CaAg2Ga3 [P6/mmm] / HSE12+SOC / theoretical VBM–CBM gap 0.0 eV
Si4GeSn3 [Pmm2], at 2 GPa / HSE06 / theoretical VBM–CBM gap 0.4 eV
hexagonal TaCu2 [P63/mmc] / PBEsol / theoretical VBM–CBM gap 0.0 eV
monoclinic Hf2ZrIr6Pt3 [C2/m], +1.5% (001) biaxial strain, out-of-plane dimension fixed / HSEsol / theoretical VBM–CBM gap 0.0 eV
orthorhombic Ba4N2Se [Cmcm] / DD-r2SCANH / theoretical VBM–CBM gap 1.1 eV
Lu2CN2O2 [P63/mmc], on the lattice of Y2CN2O2 / HSE06 / theoretical VBM–CBM gap 5.0 eV
monoclinic neodymium sesquioxide [C2/m] / HSE06 / theoretical VBM–CBM gap 5.0 eV; vs experiment: Nd2O3 (P-3m1): band gap 4.6 eV
monoclinic Ag3Tl2BiO6 [C2/m], +1.6% (100) biaxial strain / mBJ / theoretical VBM–CBM gap 1.8 eV